r2SCAN+rVV10 shifted to the HSE06 gap gives C7H8AgN3O4 (space group P-1) a refractive index at 589 nm in a direction 36° from the a axis of 1.70, a real part of the refractive index at 589 nm with the electric field 35° off the b axis of 1.83 and a refractive index at 43° from [001] at a wavelength of 589 nm of 2.02.
r2SCAN shifted to the HSE06 gap gives Ga2GeO4F2 (space group Pnma) a real part of the refractive index for E ∥ a at 589 nm of 1.73, an index of refraction along b at a wavelength of 589 nm of 1.74 and a refractive index at 589 nm for light polarized along c of 1.72.
r2SCAN+rVV10 predicts that the 237Np Mössbauer spectrum of Cs2Dy2NpS6 (space group C2/m) has an isomer shift at Np nuclei (NpAl2 standard) of -4 mm/s.
r2SCAN predicts that Ra2Am(BO3)2 (space group C2/m) has a bare plasma frequency ωpl of 0.47 eV, an rms Fermi velocity ⟨v_F²⟩^(1/2) of 1.50 ×10⁵ m/s, a λ × ρ0 of 548 ×10⁻¹⁶ Ω m², a lowest Drude plasma frequency of 0.40 eV, a maximum plasma energy ħω_p of 0.50 eV and an electrical resistivity times electron mean free path (ρ·λ) for transport along the best axis of 333 ×10⁻¹⁶ Ω m².
r2SCAN gives Y6Mg5Al (space group Cmmm) an electron occupation of the 4d subshell per yttrium atom of 2.4, an EF-referenced center of mass of the occupied Y 4d partial DOS of -1.16 eV, an electron occupation of the 3p subshell per aluminum atom of 2.7 and an EF-referenced center of mass of the occupied Al 3p partial DOS of -1.68 eV.
r2SCAN gives Fe3N (space group C2221) a mean Bader charge on iron atoms of 0.50 e and a mean Bader charge on nitrogen atoms of -1.49 e.
r2SCAN gives Ca6Ag5Ge (space group Cmmm) a L* value of 84, a CIE a* of 1, a colour coordinate b* of 15 and a C* (CIELAB color) of 15.
r2SCAN gives LaYGa6 (space group P4/mmm) an electron occupation of the 5d subshell per lanthanum atom of 2.6, an EF-referenced center of mass of the occupied La 5d partial DOS of -2.50 eV, an electron occupation of the 4f subshell per lanthanum atom of 0.2, an EF-referenced center of mass of the occupied La 4f partial DOS of -1.35 eV, an electron occupation of the 4d subshell per yttrium atom of 2.4 and an EF-referenced center of mass of the occupied Y 4d partial DOS of -2.48 eV.
r2SCAN gives YbRhF6 (space group Fm-3m) a convex hull distance ΔE_hull of 67 meV per atom, a cohesive energy of the solid of 4.49 eV atom⁻¹, a crystal density of 4.69 g/cm³ and an E_form (SOC) of -2.918 eV atom⁻¹.
r2SCAN predicts that TiCo4Rh (space group F-43m) has a mean Bader charge on titanium atoms of 1.48 e, a mean Bader charge on cobalt atoms of -0.19 e and a mean Bader charge on rhodium atoms of -0.70 e.
r2SCAN predicts that Sr2Au3Ga (space group Fmmm) has a ⟨V_Bader⟩(Sr) of 19.2 Å3, a ⟨V_Bader⟩(Au) of 30.7 Å3 and a ⟨V_Bader⟩(Ga) of 21.8 Å3.
HSE06 gives ScSbO4 (space group I41md) a calculated band gap of 3.0 eV.
r2SCAN+U predicts that CoSO4 (space group I-4) has a separation of the two highest valence bands in the VBM spin channel of 0.19 eV.
HSE06 gives C12H20Cl2PdS2 (space group P-1) a calculated band gap of 3.4 eV.
r2SCAN+rVV10 gives AuSn6Se3S2 (space group C2/m) an EF-referenced center of mass of the occupied Se 4p partial DOS of -3.77 eV, an electron occupation of the 3p subshell per sulfur atom of 4.6 and an EF-referenced center of mass of the occupied S 3p partial DOS of -4.02 eV.
r2SCAN predicts that Mg8In2Bi (space group C2/m) has an optical dielectric constant (real part, 633 nm) of -27 and a dielectric loss factor ε″ at 633 nm wavelength of 22.